When ZrN (P63/mmc) (biaxial ε_∥ = +1.5%, (0001) plane) is calculated with LDA (remark: without LO-TO splitting), the ω_max(Γ) is 657 cm^-1.
When PbRu2Si (P21) is calculated with MACE-MPA-0 (machine-learned potential), the formation enthalpy is 0.05 eV atom⁻¹.